formula; case; theory; remark; result
bond-breaking step Al(CH₃)₂* → Al(CH₃)* + CH₃* on the Al/Cu-terminated (101) slab of θ-CuAl₂; -; harmonic transition-state theory on RPBE//rev-vdW-DF2; -; "log10 k_fwd (s⁻¹) at 200 °C 5.0; log10 k_fwd (s⁻¹) at 300 °C 6.1; log10 k_fwd (s⁻¹) at 400 °C 6.9; 300 °C reverse rate constant per site at unit coverages, log10(k/s⁻¹) 5.7"
amorphous Ga-Zn oxide (Ga:Zn = 1:5); "Zn atom (with a share of the trapped electrons; neighbours O at 2.01, 2.04 and 2.05 Å; nearest metal Ga at 2.46 Å; 1.75 Å from the defect) at an O vacancy holding one H (charge -1; as H on metal; the missing O was bonded to 1 Ga and 3 Zn; nearest metals Ga at 1.6 Å, Zn at 1.7 Å, Zn at 2.1 Å, Zn at 2.2 Å and Zn at 3.0 Å)"; HSE06 on r2SCAN geometries; "such values missed their lab check; a learned potential made the glass; it may ionize in a larger cell; metals trap two of the electrons, and in HSE06 such forms are almost never as stable as charge +1"; "⁶⁷Zn NMR quadrupolar coupling parameter C_Q -18.0 MHz; EFG tensor asymmetry 0.77"